Computed values

GGA-PBE gives a neutral K vacancy (10-fold site) in K4ZnP2 [R-3m] (28-atom cell) a mean outward relaxation of the nearest neighbours around the defect of -0.124 angstrom and a maximum host-atom displacement of 0.398 angstrom.

PBE+D3(BJ) predicts that a neutral Mo vacancy (next to 2 S and 4 Se) in WMoS2Se2 [Pm] (24-atom cell, from the pure elements) has a ΔEf of 5.5 eV.

DFT-LDA predicts that TiCs2BrI5 [#107] has an a of 7.783 angstrom, a lattice constant c of 10.86 angstrom, a crystal density of 5.189 g/cm3, a mean nearest-neighbour (NN) spacing of 2.916 angstrom and an average I nearest-neighbor distance of 2.723 angstrom.

GGA-PBE gives Mo3Ta [#225] a density of electronic states g(E) within roughly 0.4 eV on either side of the Fermi level of 0.514 states/eV per atom, an arithmetic mean of the Voigt and Reuss shear moduli of 107.3 GPa, a Hill-averaged Young's modulus of 281.1 GPa, a ΔH_mix from the Im-3m end members Mo and Ta of -113.9 meV per atom, a Voigt-Reuss-Hill Poisson ratio ν_VRH of 0.309 and a longitudinal acoustic velocity (polycrystalline average) of 5.705 km/s.

GGA-PBEsol gives the (010) surface of WRuO4 [Cmmm] (3.4 Å film) a work function φ of 5.8 eV.

GGA-PBEsol gives the (11-20) surface of PtSeTe [P3m1] (7.8 Å film) a work function φ of 5.0 eV.

PET-MAD-S 1.6 (machine-learned potential) gives niobium at the tungsten position (NbW) in C11b tungsten silicide (under +2% of biaxial strain in the (001) plane, 1 in 9) a substitution energy of -0.6 eV.

r²SCAN gives the (010) surface of NbMnP [Pnma] (5.4 Å film) a work function φ of 4.3 eV.